{"compound": "Sr3Cu2Sc2O5S2", "space_group": "I4/mmm", "method": "DFT-r2SCAN", "hole mass (in the ab plane) [m_e]": 1.0}
{"compound": "Tl₄PoBr₂", "space_group": "I4̄2d, tetragonal", "method": "r2SCAN+rVV10", "quadrupole coupling size (Br) [MHz]": 10.1, "highest NQR line (Br) [MHz]": 5.15}